Calculated properties

perturbation theory (r2SCAN) predicts that KNaGa₂BiSb₇ (Pmn2₁) (temperature: 600, bands: hse06, carriers: electrons, doping: 19) has a clamped-ion permittivity ε∞ used for AMSET transport calculations of 13.7.
DFT (r2SCAN) predicts that the (011̄5) face of Ca₂Mg₂Zn₁₅ (R3̄m) has a surface energy per unit area of 0.99 J/m^2.
r2SCAN+U predicts that ThV(BO₃)₂ (R3̄) has a magnetization M of 0.00 Bohr magnetons per atom.
DFT (r2SCAN) gives Nb₃P (I4̄) a G of 78 GPa and a Young modulus of 207 GPa.
r2SCAN+rVV10 predicts that ErCl₃ (C2/m) has a G of 6 GPa and a Young modulus of 16 GPa.
r2SCAN, with independent particles predicts that Sr2Nb5O9 (P4/mmm) has a k_film(365 nm) of 1.27 and a thin-film refractive index (n) at λ = 365 nm of 1.99.
DFT (r2SCAN) predicts that the (001) face of HgZnGeS₄ (I4̄) (differently terminated) (remark: may be polar) has a surface energy per unit area of 1.03 J/m^2.
DFT (PBEsol) gives Li₄Mg₄Pt₃AuIn₄ (P4̄3m) a bulk modulus B of 88 GPa.
DFT (r2SCAN) gives the (010) face of La₃CdRh₄O₁₄ (C2) a surface energy per unit area of 1.21 J/m^2.
r2SCANh predicts that ScSbS₃ (Pna2₁) has a calculated band-gap energy of 2.18 eV.
phonons at Γ and the response to a field (r2SCAN) gives Na6LaSb3 (R-3m) (temperature: 900, bands: hse06, carriers: electrons, doping: 19) a relative permittivity εr (static, AMSET input) of 23.8 and an effective PO phonon energy ħω_PO of 18 meV.
r2SCAN+rVV10 gives the (141) face of Cs₃InSbAs (Ima2) (remark: perhaps lowered by a distortion) a surface energy per unit area of 0.27 J/m^2.
Boltzmann equation in PET-MAD, on a structure that the potential relaxed and DFT didn't gives Zn4PTe2I (I-42m) (temperature: 300) an average κL at 300 K (MLIP, BTE) of 2.97 W/(m K), a largest eigenvalue of the κl tensor at 300 K (MLIP + BTE) of 3.22 W/(m K), a κL along the lowest-κ direction at 300 K (MLIP, BTE) of 2.84 W/(m K), a max-to-min anisotropy ratio of the phonon thermal conductivity at 300 K from BTE calculations with a machine-learned force field of 1.13, an average isotopically pure lattice thermal conductivity at 300 K (BTE, machine-learning potential) of 3.01 W/(m K) and an average fractional linewidth Γ/ω at T = 300 K from the phonon BTE with an ML potential of 2.27 %.
DFT (r2SCAN) gives Hf4Si3AsTe4 (P21/m) a magnetization M of 0.00 Bohr magnetons per atom.
DFT (r2SCAN) predicts that the (011̄5) face of Ti₄SiC₃ (R3̄m) has a surface energy per unit area of 2.28 J/m^2.
r2SCAN+rVV10 predicts that the (101̄1) face of TaWAs₂ (P6̄m2) has a surface energy per unit area of 2.01 J/m^2.
r2SCAN+U gives VWO₄ (P1̄) (gap: HSE06, wavelength: 633, thickness: 200) a calculated EP at the smallest direct gap of 0.00 eV.
PBEsol+U, of the electrons alone, at long wavelengths predicts that K₅MnZrNbO₅F₆ (P4) has a birefringence magnitude of 0.237 and a RI of 1.789.
a learned potential, at 300 K with vibrations, on a structure that the potential relaxed and DFT didn't gives Ca4Re6O19 (I23) a MLIP atomic volume at 300 K with phonon contributions of 12.79 Å³ per atom.
r2SCANh predicts that Ba₃Ti₃O₆(BO₃)₂ (P31m) has a formation energy from the elements of -3.25 eV per atom.
Boltzmann equation in PET-MAD, on a structure that the potential relaxed and DFT didn't, with K's mass set to 23 gives KTaTe₂ (P6₃/mmc) (temperature: 300, mass of: K, mass: 23.0) a coherence fraction κC/κL at 300 K (MLIP, BTE, one element's mass changed) of 4.12 %, a proportion of heat-carrying phonon scattering due to 4-phonon interactions at 300 K (Peierls-Boltzmann equation, machine-learning force field, one element assigned a different mass) of 8.3 %, a phonon mean free path at 50% cumulative lattice thermal conductivity at 300 K (BTE, machine-learning potential, one element's mass changed) of 22.1 nm, an a-axis lattice thermal conductivity at 300 K (BTE, machine-learned potential, atomic mass of one element modified) of 4.28 W/(m K), a κL along b at 300 K (BTE, MLIP, one element's mass modified) of 4.28 W/(m K) and a lattice thermal conductivity along the c axis at 300 K (BTE, machine-learning potential) with the atomic mass of one element changed of 2.17 W/(m K).
r2SCAN+rVV10 gives SnBi₂Sb₂ (R3̄m) a G of 24 GPa and a Young modulus of 64 GPa.
DFT (r2SCAN) predicts that SiC₃ (P6₃mc) (remark: without LO-TO splitting) has a highest Γ-point phonon frequency of 2264 cm-1.
r2SCAN+rVV10 gives ThNi2Sn2 (P4/nmm) a signed spin polarisation of the current (majority +, minority −) of 0.00 %, a Fermi velocity (RMS average) of 5.52 10⁵ m/s, a min. plasma freq. over all directions of 3.76 eV, an electron mean free path–resistivity product λρ_0 of 15.8 10⁻¹⁶ Ω m², a resistivity–mean free path product along the most favorable axis of 13.8 10⁻¹⁶ Ω m² and a (ρλ)_max (worst axis) of 22.1 10⁻¹⁶ Ω m².